First-principles data

- Bi$_{2}$Te$_{5}$ in C2/m: rVV10 mass per unit volume 6.652 g/cm³, mean nearest-neighbour distance 3.072 Å, a 14.91 Å, b-axis length 4.378 Å, c-axis length 9.039 Å, angle between the a and c axes of the conventional cell 116.7 degrees
- PtNiB2 in Pmn21: r²SCAN mass per unit volume 11.78 g/cm³, mean nearest-neighbour distance 1.955 Å, a 3.004 Å, b-axis length 6.768 Å, c-axis length 3.818 Å, average of the 7 shortest interatomic distances from the Pt site 2.470 Å
- ZnInGaS$_{4}$ in I$\bar{4}$: r²SCAN mass per unit volume 3.992 g/cm³, mean nearest-neighbour distance 2.324 Å, a 5.398 Å, c-axis length 10.80 Å, average of the 3 shortest interatomic distances from the S site 2.370 Å [lab value: a = 5.3, c = 10.5 Å (defect chalcopyrite)]
- ordered Cu$_{2}$Sn$_{0.5}$Si$_{0.5}$S$_{3}$ in Cm: r²SCAN mass per unit volume 4.389 g/cm³, mean nearest-neighbour distance 2.232 Å, a 6.468 Å, b-axis length 11.18 Å, c-axis length 6.209 Å, angle between the a and c axes of the conventional cell 90.44 degrees
- PdCl3F in Cm: r²SCAN mass per unit volume 3.788 g/cm³, mean nearest-neighbour distance 2.171 Å, a 9.856 Å, b-axis length 7.825 Å, c-axis length 7.188 Å, angle between the a and c axes of the conventional cell 132.9 degrees
- TaMoCoPt in Pmmm: r²SCAN mass per unit volume 15.21 g/cm³, mean nearest-neighbour distance 2.712 Å, a 3.817 Å, b-axis length 3.854 Å, c-axis length 3.939 Å, average of the 12 shortest interatomic distances from the Co site 2.737 Å
- RuLiZn2 in P4/mmm: r²SCAN mass per unit volume 7.535 g/cm³, mean nearest-neighbour distance 2.578 Å, a 4.116 Å, c-axis length 3.105 Å, average of the 12 shortest interatomic distances from the Li site 2.689 Å
- Sr$_{2}$Au$_{2}$AsPO$_{8}$ in Amm2: r²SCAN mass per unit volume 6.454 g/cm³, mean nearest-neighbour distance 1.811 Å, a 6.706 Å, b-axis length 6.204 Å, c-axis length 9.932 Å, mean bond length at the Au site for 2-fold coordination 2.103 Å